Simulation summary

According to PBE+D3(BJ), GaNaS2 [P-6m2, hexagonal] has a calculated band gap of 0.00 eV.
According to HSE06@PBE, ordered Cs0.5Rb0.5I4 [Pc, monoclinic] ((001) biaxial strain, ε = -2%) has a calculated band gap of 2.64 eV.